Mg3P2 [Pn-3m] by PBE+D3(BJ) → birefringence (extraordinary less ordinary index) 0.000
alpha-quartz GeO2 [P3121] by PBEsol (remark: doubtful) → birefringence (extraordinary less ordinary index) 0.031 [expt.: size of the birefringence 0.04 (hexagonal)]
Na3NbSe4 [I-43m] by PBEsol → birefringence (extraordinary less ordinary index) 0.000
CdI2-type MgBr2 by PBE+D3(BJ) (remark: doubtful) → birefringence (extraordinary less ordinary index) -0.092